Calculated properties

[r²SCAN] tetragonal Mg3 Pd4 Ti1 [#123]: EFG Vzz (Ti) = 0.57 ×10²¹ V/m², quadrupole asymmetry parameter for titanium = 0.00, Ti quadrupolar coupling magnitude = 3.38 MHz, maximum titanium nuclear quadrupole resonance (NQR) frequency = 0.724 MHz
[r²SCAN] orthorhombic Cu4 Ge2 Si2 Y3 [#71]: Ge quadrupolar coupling magnitude = 36.4 MHz, maximum germanium nuclear quadrupole resonance (NQR) frequency = 5.66 MHz, EFG Vzz (Si) = 2.79 ×10²¹ V/m², quadrupole asymmetry parameter for silicon = 0.73
[r2SCAN+rVV10] trigonal Ge1 Na2 P2 Sn1 [#156]: EFG Vzz (Sn) = -17.0 ×10²¹ V/m², quadrupole asymmetry parameter for tin = 0.00, EFG Vzz (Ge) = -10.7 ×10²¹ V/m², quadrupole asymmetry parameter for germanium = 0.00, Ge quadrupolar coupling magnitude = 50.6 MHz, maximum germanium nuclear quadrupole resonance (NQR) frequency = 8.43 MHz
[r2SCAN+SOC] orthorhombic C₈H₇BF₃K [#29]: valence-band spin-splitting energy = 0.00 meV, spin-splitting energy ΔE (CB) = 0.00 meV
[r²SCAN] hexagonal La2 P3 Pd6 [#189]: La 5d orbital occupancy per atom = 2.1, band center ε_5d − EF of occupied La states = -3.17 eV, La 4f orbital occupancy per atom = 0.2, band center ε_4f − EF of occupied La states = -2.50 eV, Pd 4d orbital occupancy per atom = 9.2, band center ε_4d − EF of occupied Pd states = -3.47 eV
[r²SCAN] hexagonal S1 Sn3 Ti5 [#193], 119Sn Mössbauer spectrum: isomeric shift of Sn referred to CaSnO₃ or SnO₂ = 1.72 mm/s, quadrupole splitting ΔEQ of Sn = -1.31 mm/s, EFG Vzz (Sn) = 14.0 ×10²¹ V/m², quadrupole asymmetry parameter for tin = 0.89
[r2SCAN+rVV10] C14H13CuN3OS [P-1]: mean N Bader volume = 14.0 Å³, mean H Bader volume = 6.3 Å³, mean Cu Bader volume = 10.8 Å³, mean C Bader volume = 9.8 Å³, mean O Bader volume = 14.8 Å³, mean S Bader volume = 32.2 Å³
[r²SCAN] tetragonal Al8 Cr4 Tb1 [#139]: NN Cr–Cr separation = 2.59 angstrom, nearest-neighbour Cr–Al distance = 2.61 angstrom, NN Al–Al separation = 2.73 angstrom, nearest-neighbour Tb–Al distance = 3.15 angstrom
[r²SCAN] cubic Fe1 Ni1 Ti2 [#225]: magnetic moment on the titanium atom = -0.33 Bohr magnetons, magnetic moment on the iron atom = 1.59 Bohr magnetons, magnetic moment on the nickel atom = 0.52 Bohr magnetons
[r²SCAN] tetragonal Ga4 Sc5 Zn1 [#123]: bulk modulus = 84 GPa
[r2SCAN+SOC] monoclinic Ca1 F5 Mn1 [#15]: orbital moment μL of Mn for spins parallel to the c axis = -0.026 Bohr magnetons, μ_orb of Mn (spins ∥ b) = -0.012 Bohr magnetons
[r2SCAN+rVV10 shifted to the HSE06 gap] tetragonal Ge1 Te2 [#122]: long-wavelength refractive index = 3.27, high-frequency dielectric constant = 10.7, n at 589 nm = 3.90, long-wavelength birefringence = 0.026, 589 nm birefringence = 0.302, optical absorption edge at 1 μm⁻¹ (direct transitions only) = 1.76 eV
[r²SCAN] cubic Al1 Mn2 Nb1 [#225]: ε2 at 0.5 eV excluding the intraband (Drude) term = 23, ε2 at 0.75 eV excluding the intraband (Drude) term = 31, ε2 at 1 eV excluding the intraband (Drude) term = 29, ε2 at 1.25 eV excluding the intraband (Drude) term = 30, ε2 at 1.5 eV excluding the intraband (Drude) term = 30, ε2 at 2 eV excluding the intraband (Drude) term = 17
[r2SCAN shifted to the HSE06 gap] Ag2BiScS4 [P2/m]: long-wavelength refractive index = 3.18, high-frequency dielectric constant = 10.1, n at 589 nm = 3.70, long-wavelength birefringence = 0.293, 589 nm birefringence = 0.562, optical absorption edge at 1 μm⁻¹ (direct transitions only) = 2.42 eV
[r²SCAN] orthorhombic Co1 P1 Sc2 [#38]: modulus of elasticity in shear = 68.7 GPa, elastic modulus = 170 GPa, Poisson coefficient = 0.23, ρ_calc = 4.46 g/cm3, bulk modulus −V(∂P/∂V) = 106 GPa, universal anisotropic index = 0.39
[r2SCAN+rVV10] orthorhombic Al1 Ba3 Cl1 S4 [#62]: bulk modulus = 46 GPa
[r²SCAN] BaZnGaGe2 [I-4m2]: volume per atom = 22 Å^3/atom
[r²SCAN] trigonal Ag1 Cl6 Hg1 Rh1 [#163]: EFG Vzz (Ag) = -1.30 ×10²¹ V/m², quadrupole asymmetry parameter for silver = 0.00, EFG Vzz (Rh) = -0.16 ×10²¹ V/m², quadrupole asymmetry parameter for rhodium = 0.00, EFG Vzz (Cl) = -17.1 ×10²¹ V/m², quadrupole asymmetry parameter for chlorine = 0.91
[r²SCAN] MgZr3 [Pmmn]: ρλ along the worst axis = 28.0 ×10⁻¹⁶ Ω m²
[r²SCAN] Ca2PdAg [P4/mmm]: volume per atom = 23 Å^3/atom
[r2SCAN+rVV10] monoclinic Cs3 La1 Tb2 Te6 [#12]: E(VB) − E(VB−1) = 0.00 eV
[r²SCAN] monoclinic La5 S6 Y1 [#12]: EFG Vzz (Y) = 0.53 ×10²¹ V/m², quadrupole asymmetry parameter for yttrium = 0.02
[r2SCAN+rVV10] rhombohedral Se3 Si1 Te3 Y8 [#166]: volume per atom = 28 Å^3/atom
[r²SCAN] C14 Laves phase Na₂Ba: mean Na Bader volume = 29.1 Å³, mean Ba Bader volume = 76.1 Å³
[r2SCAN+rVV10] monoclinic Ag1 Cl6 Hg1 Tl2 [#12]: net magnetic moment μ = 0.0 μB per atom
[HSE06] tetragonal Ca1 N2 Sr1 Zn1 [#107]: calculated electronic band gap = 1.7 eV
[r2SCAN+rVV10] orthorhombic C₄H₁₀O₂SSn [#62]: C 2p orbital occupancy per atom = 3.0, DOS-weighted average of E − E_VBM over occupied C 2p states = -4.21 eV, O 2p orbital occupancy per atom = 4.7, DOS-weighted average of E − E_VBM over occupied O 2p states = -3.69 eV, S 3p orbital occupancy per atom = 4.6, DOS-weighted average of E − E_VBM over occupied S 3p states = -1.59 eV
[r²SCAN] rhombohedral Ge4 Sc1 Ti6 [#166]: Sc 3d orbital occupancy per atom = 1.9, band center ε_3d − EF of occupied Sc states = -1.75 eV, Ti 3d orbital occupancy per atom = 2.9, band center ε_3d − EF of occupied Ti states = -1.66 eV, Ge 4s orbital occupancy per atom = 1.4, band center ε_4s − EF of occupied Ge states = -9.01 eV
[r²SCAN] tetragonal Au3 Ga1 Mg4 [#123]: real part of the dielectric function at 633 nm = -29, Im(ε) at 633 nm = 11
[r²SCAN] triclinic K₂Mg[B₆O₇(OH)₆]₂·4H₂O [#2]: O 2p orbital occupancy per atom = 5.0, DOS-weighted average of E − E_VBM over occupied O 2p states = -3.15 eV
[r²SCAN] Na2HfReO6 [I4/m]: ρλ along the worst axis = 21.0 ×10⁻¹⁶ Ω m², spin polarization of the current = 15 %
[r²SCAN] hexagonal P3 Ti5 [#193]: ρλ along the worst axis = 24.0 ×10⁻¹⁶ Ω m², spin polarization of the current = -19 %